First-principles data

Task: estimate the vdW-DF-cx result for a neutral C-on-Si antisite defect (CSi) in TaSiC2 (space group P3m1, #156) (36-atom supercell, elemental reference states) (remark: doubtful: it includes the strain energy of another functional's geometry).
Answer: E_form 4.17 eV

Task: estimate the CHGNet 0.3.0 (machine-learned potential) result for the (10-10) surface of PtTe2 (space group P-3m1) (7.0 Å film).
Answer: E_surf 0.36 J m⁻²